monoclinic hafnia, Ti substituting for Hf next to an interstitial N atom by HSE06 hybrid DFT (remark: Ti_Hf–N_i(+5) may not be converged; Ti_Hf–N_i can rearrange into a lower defect) -> metastable transition level above valence band (+5/+4) 0.41 eV, metastable transition level below conduction band (+5/+4) 5.28 eV